Computed values

| compound | symmetry | method | remark | result |
|---|---|---|---|---|
| CaGa₂As₂ | R-3m | r2SCAN+rVV10 | - | net magnetic moment 0.00 μB/atom |
| Li₃Fe₂SbO₆ | Cm | r2SCAN+U | - | volume 9.9 Å³/atom |
| Fe₃CoB₃ | Pnma | r²SCAN | - | net magnetic moment 1.00 μB/atom |
| SiP₂N₄S | P2₁ | r2SCAN+rVV10 | - | formation energy -0.63 eV/atom |
| In3O4 | C2/c | r²SCAN | - | density 7.04 g/cm³; energy above competing phases 46 meV/atom; cohesive energy 4.37 eV/atom |
| Fr₂Te(110) slab | Fm-3m | r2SCAN+rVV10 | - | surface energy 0.22 J/m2 |
| NiFe₂S₃ | R-3c | r²SCAN | - | calculated band gap 0.00 eV |
| Ag₂ZnRuO₄ | P-1 | r²SCAN | the magnetic order is undecided | net magnetic moment 0.00 μB/atom |
| Ir₂Cu₂AgZn₄Al | R-3m | r2SCAN+rVV10 | - | formation energy -0.26 eV/atom |
| NiSi₉ | R-3m | r²SCAN | - | volume 18.4 Å³/atom |
| Ni2Mn3O8 | P43212 | r²SCAN | - | shear modulus 54 GPa; Young's modulus 145 GPa |
| Rh₂Se₃ | Pbcn | r2SCAN+rVV10 | - | bulk modulus 140 GPa |